| formula | system | method | remark | energy of the 0/-1 transition level relative to the valence-band edge of In0.5Ga0.5As [eV] | (0/-1) charge transition level below the CBM of In0.5Ga0.5As [eV] | ε(0/-1) − E_VBM, a-Al2O3 [eV] | E_CBM(a-Al2O3) − ε(0/-1) [eV] |
|---|---|---|---|---|---|---|---|
| interstitial H near the interface of Al2O3 on As-terminated In0.5Ga0.5As(001) | d = 1.6 Å into In0.5Ga0.5As from interface #2, lower As-term. In0.5Ga0.5As(001) face/Al2O3, CN = 1 (As) for q = +1, CN = 1 (As) for q = -1 | HSE06 | one site in one model; a metastable level; its depth differs with its charge; this method missed its lab check | 0.49 | 0.02 | 4.07 | 1.36 |